Calculated properties

Experimentally, Ni2SiO4 (Pnma) has a formation enthalpy of -1396.5 kJ/mol (olivine, 298 K). At the HSE06 level, Ni2SiO4 (Pnma) shows a formation energy of -2.12 eV per atom.